Calculated properties

* MoNiSi (Pnma): r2SCAN density 8.06 g/cm³, energy above competing phases 29 meV/atom, cohesive energy 5.47 eV/atom, states at Fermi level 0.55 per eV per atom